r²SCAN ΔSCF on r²SCAN+rVV10 geometries predicts that a surface O atom (bonded to H and 2 Al; donating an H bond to O; 2.5 Å below the adsorbate-free surface's top heavy atom) beside intact adsorbed thiophene on a-Al2O3 functionalized with OH at 7.2 groups/nm² (θ = 0.90 nm⁻²) (remark: its lab check passed, but had no case like this; one small patch, and a learned potential made the glass; the surface is metastable, as it has a lower form; a bond of the surface opens) has an O 1s core ionization energy (relative to the vacuum level of the surface with no adsorbate, calibrated using one experimental peak) of 537.67 eV, an O 1s core-level shift with respect to the substrate line of 1.64 eV, an initial-state contribution to the substrate-referenced oxygen 1s binding-energy shift of 1.19 eV and a core-hole screening contribution to the O 1s BE shift relative to the substrate signal of 0.45 eV.
HSE06 ΔSCF on r²SCAN+rVV10 geometries gives a surface O atom (bonded to 2 Si; 2.2 Å below the surface's top heavy atom; one of 14 alike) of bare α-quartz SiO2(0001), closed by siloxane bridges (remark: its lab check passed, but had no case like this) an O 1s XPS binding energy on the vacuum scale with single-line experimental calibration of 538.22 eV.
HSE06 ΔSCF on r²SCAN+rVV10 geometries gives an O atom (bonded to O and 2 Hf of the surface) of adsorbed atomic O on a-HfO2 functionalized with OH at 6.7 groups/nm² (θ = 0.84 nm⁻²) (remark: its lab check passed, but had no case like this; one small patch, and a learned potential made the glass; a bond of the surface opens; less sure, as electrons probably drifted into a level that the hole pulls down) an O 1s core ionization energy (relative to the vacuum level of the surface with no adsorbate, calibrated using one experimental peak) of 536.53 eV and an O 1s core-level shift with respect to the substrate line of 2.18 eV.